Simulation summary

* Ru6Ir in P-3m1: PBEsol mean atomic volume 13.4 Å³/atom
* MnCd2S3 in I-4m2: MACE-MPA-0 (machine-learned potential) elastic Debye temperature θD 207.1 K
* Pb10S9Se in C2/m: r2SCAN (remark: doubtful) electron band mass 0.17 m_0
* W3MoO12 in P4, under uniaxial strain of -2% in the [001] direction: PBE average strain perpendicular to the loading direction 0.352 %
* H2Sb2ZrO6 in P-3m1: MACE-MPA-0+D3(BJ) (machine-learned potential) ΔEf -1.47 eV per atom
* Ta2NbC3 in C2/m, +0.8% uniaxial strain along [001]: PBE d_max from Ta to its first coordination shell 2.248 Å, average strain perpendicular to the loading direction -0.189 %
* cubic CsPbBr3 in Pm-3m: PET-OMat-S (machine-learned potential) compression modulus 18 GPa [measured: CsPbBr3 (Pnma): bulk modulus 15.5 GPa]
* ZnCdC2O6 in R-3: PBEsol hole conductivity effective mass (directional harmonic mean) 1.698 m_0